Calculated properties

Within rev-vdW-DF2, subsurface interstitial Si under the Al-terminated θ-CuAl2(001) surface (1.4 Si atoms/nm², most stable site 2.15 to 5 Å deep) (remark: metastable, as a structure with a displaced host atom lies lower) is found to have a Si height above the topmost atoms of the clean surface of -4.55 Å, a closest silicon–aluminum contact distance of 2.42 Å, a closest silicon–copper contact distance of 2.60 Å and a q_Bader(Si) of -1.64 e.